Calculated properties

1. a free-standing (001) film of 6 cation layers cut from polar orthorhombic (Pca21) HfO2, polar axis c, with 2 NH3 taken up on each face per 26 Å² cell, faces named by its polarization as cut: HSE06 on r2SCAN+rVV10 geometries (remark: not checked against measurements; the film left that phase as it relaxed, and what it became depends on the search; sensitive to the arrangement of H) ΔE<sub>vac</sub> (P+ surface minus P− surface) 0.02 eV